{"formula": "W6Ag", "sg": "R-3", "case": "(10-10) surface, 10.3 Å film", "xc": "EAM (force field)", "surface energy [J/m²]": 2.08}
{"formula": "Ir3PtRh3", "sg": "R-3, no. 148", "case": "(10-11)-oriented surface, 11.2 Å slab", "xc": "GGA-PBEsol", "surface energy [J/m²]": 2.97}